Computed values

Q: What does HSE06 give for an interstitial Cu atom (Cuᵢ) in α-Al₂O₃ in R3̄c (charge +2, spin 1/2, about Ci symmetry, nucleus: Al with 6 O at 1.81 to 1.99 Å and 1 Cu at 2.25 Å, 2.25 Å from the atom with the most spin, mean of 2 alike) (remark: the isotropic part lacks core polarization)?
A: The ²⁷Al Fermi contact coupling A_iso is -5.75 MHz and the axial hyperfine coupling constant b of ²⁷Al with A∥ = a + 2b is 0.92 MHz.

Task: estimate the PBEsol on HSE06 geometries result for a C-on-N substitution (CN) in AlN (charge +1, spin 1, about C1 symmetry, nucleus: Al with 3 N at 1.84 to 1.87 Å and 1 C at 2.06 Å, 2.06 Å from the atom with the most spin) (remark: the isotropic part lacks core polarization).
Answer: ²⁷Al Fermi contact coupling A_iso -2.28 MHz and axial hyperfine coupling constant b of ²⁷Al with A∥ = a + 2b 6.22 MHz